## trigonal W₃TiSe₅Te₃ (P3m1)
rev-vdW-DF2 results
density: 8.416 g/cm3
average distance from each atom to its closest neighbor: 2.615 Å
lattice parameter a: 3.413 Å
c: 26.94 Å
mean distance between the titanium site and the 6 closest atoms: 2.652 Å

## tetragonal Cd₃BN₃ (P4/mmm)
PET-OMat-S (machine-learned potential) results
formation enthalpy: 0.15 eV per atom

## tetragonal MgZr₂N₃Br (P4/mmm), at the lattice parameters of MgZr₂N₃I
PBEsol results
elastic stiffness constant C33: 41.85 GPa
elastic stiffness constant C44: 22.93 GPa
Poisson's ratio (Hill): 0.223
longitudinal acoustic velocity (polycrystalline average): 5.186 km/s
polycrystalline transverse sound velocity: 3.098 km/s
θ_D from the mean sound velocity: 412.3 K

## Sb2STe2 (R3m), +1.5% biaxial strain in the (0001) plane
SevenNet-0+D3(BJ) (machine-learned potential) results
mean atomic volume: 29.0 Å^3/atom

## orthorhombic Ge₂ZrTiO₆ (Pmm2)
HSE06 results
computed minimum direct band gap: 3.174 eV

## cubic CoV₂ (Fm3̄m)
optB88-vdW results
density of states N(E) averaged over approximately E_F ± 0.2 eV: 1.736 states/eV per atom
mean Fermi velocity ⟨v_F⟩: 2.257 10⁵ m/s

## tetragonal Sr₂TiNbO₆ (P4/mmm)
PBEsol results
formation enthalpy: -3.15 eV per atom

## orthorhombic CdFeO₂ (Pmmm)
PBE results
lattice parameter a: 3.180 Å
length of lattice vector b: 3.307 Å
c: 4.595 Å
density: 6.883 g/cm3
average distance from each atom to its closest neighbor: 2.294 Å